First-principles data

| Compound | System | Theory | Remark | Ionization potential [eV] |
|---|---|---|---|---|
| Ga2SeS | sheet, two layers, parallel, S over Se | PBEsol+D3 | doubtful | 5.48 |
| MoTe₂ | two-dimensional (2D) nanosheet, bilayer, parallel stacking, Te over Te | HSE06@PBE | doubtful: the step to a band edge, which was taken from another method's bands, may not hold here | 4.92 |
| In2SeS | sheet | PBEsol+D3(BJ) | doubtful | 6.12 |
| PtS₂ | two-dimensional (2D) nanosheet, bilayer, 180° twist, S on top of S | PBE+D3(BJ) | - | 6.03 |
| GaInSeTe | two-dimensional (2D) nanosheet, 180°-twisted bilayer, Se-on-Te stacking | PBE+D3(BJ) | doubtful | 4.62 |
| MoSe₂ | two-dimensional (2D) nanosheet, bilayer, 0° twist, Se atop Mo | vdW-DF | doubtful | 5.28 |
| HfSe2 | sheet, two layers, turned 180°, Se over Se | HSE06+D3(BJ)-ATM | - | 5.99 |
| Bi₂SeTe₂ | two-dimensional (2D) nanosheet | LDA | doubtful | 5.89 |